Relaxed structures from a DFT study of Zr on Al's site next to a vacancy of N in AlN (P63mc)

They can include metastable forms, forms that only their symmetry keeps from distorting, and reference structures, such as a clean host or a free molecule. Many lattices were held, and may come from another functional. Learned potentials proposed many of the starting structures, and made any amorphous part.

A supercell with the defect (79 Al, 79 N and 1 Zr atoms, charge -1, net moment 1 μB), relaxed in HSE06:
159
Lattice="-12.4285 0 0 6.2142 -5.3817 9.9579 -1.5536 13.4542 0" pbc="T T T"
Al -12.414 1.814 -0.001
Al -4.661 4.478 0.005
Al -1.563 4.503 0.005
Al -6.237 7.12 0.002
Al -12.452 7.187 0.009
Al -3.115 7.268 0.048
Al -1.646 9.824 0.044
Al -10.909 9.868 0.003
Al -12.418 12.559 0.002
Al -3.065 12.6 0.004
N -10.858 -0.886 1.903
N -7.761 -0.902 1.894
N -4.657 -0.891 1.895
N -1.542 -0.89 1.907
N -9.315 1.795 1.895
N -6.215 1.787 1.892
N -3.105 1.792 1.898
N 0.008 1.795 1.901
N -10.875 4.485 1.899
N -7.772 4.476 1.898
N -4.669 4.465 1.905
N -1.547 4.471 1.906
N -9.323 7.173 1.9
N -6.217 7.162 1.903
N 0.001 7.174 1.913
N -10.864 9.867 1.903
N -7.768 9.861 1.895
N -3.103 7.102 1.975
N -4.671 9.871 1.99
N -1.493 9.895 1.971
Al -3.09 8.958 2.399
Al -10.867 0.899 2.484
Al -7.764 0.891 2.481
Al -4.66 0.898 2.487
Al -1.551 0.9 2.489
Al -9.325 3.587 2.488
Al -6.218 3.577 2.485
Al -3.109 3.586 2.489
Al 0.004 3.585 2.492
Al -10.875 6.279 2.491
Al -7.769 6.274 2.484
Al -4.666 6.258 2.507
Al -1.546 6.261 2.511
Al -9.317 8.97 2.487
Al -6.212 8.965 2.497
Al 0.018 8.973 2.511
Al -10.87 11.659 2.491
Al -7.759 11.656 2.483
Al -4.657 11.66 2.496
Al -1.535 11.671 2.505
N -9.317 -1.791 4.394
N -6.211 -1.792 4.387
N -3.106 -1.783 4.399
N 0.006 -1.777 4.407
N -7.764 0.895 4.376
N -4.663 0.898 4.389
N -1.557 0.9 4.387
N 1.557 0.897 4.378
N -9.333 3.591 4.385
N -6.218 3.578 4.379
N -3.114 3.585 4.39
N -0.002 3.582 4.394
N -7.77 6.276 4.377
N -4.674 6.267 4.408
N -1.54 6.268 4.407
N 1.559 6.28 4.393
N -9.316 8.975 4.387
N -6.223 8.959 4.4
N -3.092 8.96 4.373
N 0.019 8.967 4.408
Al -4.646 9.855 4.942
Al -7.764 -0.894 4.98
Al -4.659 -0.896 4.98
Al -1.553 -0.895 4.982
Al 1.559 -0.89 4.989
Al -9.319 1.793 4.966
Al -6.218 1.792 4.979
Al -3.11 1.793 4.98
Al 0.003 1.782 4.969
Al -7.77 4.482 4.964
Al -4.672 4.477 4.985
Al -1.561 4.48 4.978
Al 1.545 4.488 4.99
Al -9.31 7.18 4.968
Al -6.222 7.168 4.989
Al -3.106 7.177 4.958
Al 0.002 7.177 4.982
Al -7.763 9.868 4.981
Al -1.554 9.864 4.957
Al 1.562 9.869 4.986
N 3.114 1.786 6.843
N -7.759 4.483 6.84
N -6.209 -3.578 6.88
N -3.107 -3.592 6.862
N 0 -3.581 6.87
N 3.114 -3.581 6.886
N -7.766 -0.891 6.882
N -4.662 -0.893 6.881
N -1.558 -0.901 6.88
N 1.559 -0.888 6.887
N -6.219 1.793 6.879
N -3.112 1.79 6.882
N -0.005 1.767 6.859
N -4.675 4.477 6.883
N -1.582 4.481 6.87
N 1.498 4.513 6.893
N -9.302 7.192 6.859
N -6.224 7.169 6.887
N -3.111 7.171 6.872
N -0.011 7.192 6.873
Al -0.047 3.555 7.431
Al 1.561 6.332 7.433
Al -3.106 8.968 7.449
Al -6.215 -1.786 7.471
Al -3.111 -1.802 7.458
Al 0.002 -1.789 7.463
Al 3.109 -1.785 7.474
Al -7.779 0.908 7.476
Al -4.669 0.9 7.473
Al -1.56 0.888 7.47
Al 1.568 0.918 7.489
Al -6.235 3.59 7.475
Al -3.126 3.585 7.474
Al 3.107 3.59 7.491
Al -7.779 6.256 7.489
Al -4.665 6.276 7.463
Al -1.555 6.277 7.457
Al -6.212 8.967 7.461
Al -0.004 8.983 7.463
Al 3.118 8.978 7.472
N -0.14 3.48 9.313
N 1.583 6.447 9.316
N -4.656 -4.478 9.366
N -1.553 -4.488 9.359
N 1.546 -4.46 9.364
N 4.683 -4.447 9.37
N -6.217 -1.775 9.371
N -3.119 -1.801 9.363
N -0.007 -1.796 9.367
N 3.109 -1.79 9.373
N -4.677 0.903 9.373
N -1.585 0.864 9.37
N 1.547 0.875 9.385
N 4.64 0.916 9.377
N -6.251 3.593 9.375
N -3.147 3.586 9.371
N -7.747 6.293 9.385
N -4.656 6.279 9.366
N -1.544 6.273 9.363
Zr 1.735 4.376 9.735
Al -3.102 7.17 9.949
Al -3.105 -3.591 9.951
Al -0.006 -3.584 9.95
Al 3.112 -3.583 9.954
Al -4.664 -0.89 9.956
Al -1.566 -0.915 9.954
Al -3.12 1.793 9.956
Al -1.584 4.472 9.954
Al 0 7.202 9.952
